First-principles data

When the (01-13) face of N₄Y₅ (P-3m1) is calculated with r²SCAN, the work function is 2.6 eV. We ran r²SCAN on the (331) face of D03 TaW₃ and found that its work function is 4.4 eV. When the (10-10) surface of MoFe2 Laves phase (P63/mmc) is calculated with r²SCAN, the work function is 4.3 eV. We ran r²SCAN+rVV10 on the (010) face of Ca₇O₂Tl₃ (Cmmm) and found that its work function is 3.2 eV. When the (310) face of Ge₂InLa₂ (P4/mbm) is calculated with r²SCAN+rVV10, the work function is 3.3 eV. When the (20-21) face of InNi₃Sn₂ (P6/mmm) (nonmagnetic calculation) is calculated with r²SCAN, the work function is 4.5 eV. We ran r²SCAN on the (0001) face of Cu₆Li (R-3) and found that its work function is 4.4 eV. When the (010) face of C₂Hf₂Ti (C2/m) is calculated with r²SCAN, the work function is 3.7 eV. When the (100) face of CuRu₄Ta₃ (Im-3m) is calculated with r²SCAN, the work function is 3.4 eV. We ran r²SCAN on the (11-1) surface of Co2Ge3 (C2/c) and found that its work function is 4.4 eV. We ran r²SCAN on the (001) face of Sc₂Si₄Ti₃ (P2₁/c) and found that its work function is 3.7 eV. When the (10-1) surface of Pd5Te6 (C2/m) is calculated with r²SCAN, the work function is 5.0 eV. We ran r²SCAN on the (170) face of In₂NiY (Cmcm) (nonmagnetic calculation) and found that its work function is 3.5 eV. We ran r²SCAN+rVV10 on the (211) face of B2 CuSc (Pm-3m) and found that its work function is 3.4 eV. We ran PBEsol on the (11-20) face of HgRh₄Y₃ (R-3m) and found that its work function is 3.8 eV. When the (111) face of Co₃Sn₇ (Im-3m) (nonmagnetic calculation) is calculated with r²SCAN, the work function is 4.2 eV.